Calculated properties

| formula | system | functional | remark | E_seg vs. substitutional solute in bulk Cu (E_seg < 0: segregation favored) [eV] |
|---|---|---|---|---|
| As solute at the Σ5(310)[001] STGB in fcc Cu | replacing Cu at the most compressed boundary site, coverage of one solute atom per 0.81 nm² | r2SCAN | this method missed its lab check | -0.59 |